1. bismuth copper selenium oxide (102) in No. 129: r²SCAN+rVV10 VBM depth below vacuum 4.09 eV
2. tantalum monoarsenide (112) in No. 109: r2SCAN surface energy 2.01 J/m2
3. Y2Co2In in No. 65: r2SCAN crystal elongation from the Wulff construction 1.03, flatness of the equilibrium crystal habit 1.14, Wulff area fraction of the main facet family 28 %, area-averaged γ of the equilibrium crystal shape (ECS) 1.301 J/m2, E_f of a 5 nm nanoparticle -0.121 eV per atom, equilibrium morphology sphericity 0.95
4. Zr6CO2 in P-31m: r²SCAN+rVV10 K_0 169 GPa
5. ordered In1.5Al0.5O3 in No. 148, interstitial potassium atom: a hydrogen-like model (on r²SCAN's band mass) (remark: a hydrogen-like estimate) E_C − E_D 0.03 eV, ionization energy of the deepest defect level, measured from the nearer band edge 0.03 eV
6. MoSi2-type Zr2Pd: r2SCAN heat of formation -0.49 eV per atom
7. ZnAlSbTe in No. 31: the study of doping limits (r²SCAN, against HSE06's band edges) lower of the n-type and p-type doping limits 0.03 eV
8. Ag3MgF6 in No. 14: HSE06 theoretical minimum direct energy gap 2.12 eV, crystallographic density D_x 5.55 g/cm³, formation energy ΔE_cp relative to the most competing phases 14 meV/atom